| crystal | symmetry | functional | remark | CBM effective mass [mₑ] |
|---|---|---|---|---|
| monoclinic Bi3In4O12Sb | Pm | DFT (PBEsol) | - | 0.61 |
| trigonal BaOSeZn | P3m1 | r²SCAN+rVV10 | - | 0.21 |
| rhombohedral SnTe2Zn | R3m | EV93 | - | 0.30 |
| cubic GaIrMgTi | F-43m | DFT (PBEsol) | - | 0.89 |
| orthorhombic GeHfO8Si2 | Immm | DFT (r2SCAN) | - | 0.39 |
| rhombohedral I6K2NaY | R3 | WC | doubtful | 2.16 |
| orthorhombic C2S (Ca2SiO4) | Fddd | DFT (r2SCAN) | - | 0.48 |
| tetragonal AlInN4Sc2 | P4mm | mBJ | - | 0.41 |
| Mg2TaN3 | C2/m | DFT (r2SCAN) | - | 0.41 |
| tetragonal F3KLi2 | I4/mmm | r²SCAN-L | - | 0.64 |
| rhombohedral AsGaO3 | R3m | hybrid DFT (HSE06) | - | 0.36 |
| Cs2LiRhF6 | P-3m1 | hybrid DFT (HSE06) | doubtful | 6.22 |
| Li2BiSbSe4 | P2/m | DFT (r2SCAN) | - | 0.21 |
| cubic NaORb | F-43m | vdW-DF-cx | - | 0.34 |
| cubic BaIn2O4 | Fd-3m | DFT (r2SCAN) | - | 0.31 |
| monoclinic CaLiLuS3 | C2/m | DFT (r2SCAN) | - | 0.40 |
| cubic H6LaNaRu | F-43m | DFT (r2SCAN) | - | 0.76 |
| Ga3AlAsSbP2 | Pmm2 | DFT (PBEsol) | doubtful | 0.11 |
| monoclinic Br4Cl3IPb4 | Cm | DFT (LDA) | - | 0.64 |
| cubic LiPtScSn | F-43m | DFT (PBEsol) | - | 1.69 |
| monoclinic BaBr2O2PbZn | Cm | DFT (PBEsol) | - | 0.84 |
| monoclinic Cd3O6Sn2Zn | C2 | DFT (PBEsol) | - | 1.08 |
| rhombohedral BaPbSe2 | R-3m | DFT (PBEsol) | - | 0.22 |
| monoclinic CaO8P2Sn | C2/m | DFT (PBEsol) | - | 0.66 |